Simulation summary

formula	symmetry	case	functional	result
wurtzite AlN	P63mc, hexagonal	missing Al atom (V_Al), charge 0, spin 3/2, about C3v symmetry, nucleus: Al with 4 N at 1.87 to 1.89 Å, 1.88 Å from the atom with the most spin, mean of 3 alike	r2SCAN on HSE06 geometries	e²qQ/h of ²⁷Al 2.66 MHz; N↑ − N↓ in the atom's Voronoi cell 0.002 electrons
alpha-Al2O3	-	substitutional Mg impurity at the Al site (Mg_Al), charge 0, spin 1/2, about C1 symmetry, nucleus: Al with 6 O at 1.83 to 1.98 Å, 1.87 Å from the atom with the most spin	HSE06	e²qQ/h of ²⁷Al -2.41 MHz; asymmetry parameter η 0.41; N↑ − N↓ in the atom's Voronoi cell -0.009 electrons; integrated s spin density inside the atomic PAW sphere -0.003 electrons; integrated p spin density inside the atomic PAW sphere -0.005 electrons; d contribution to the site's PAW-sphere spin magnetisation -0.002 electrons